crystal	space group	method	formation energy [eV/atom]
Hf4TaN4	I4/m	MACE-MPA-0 (machine-learned potential)	-1.5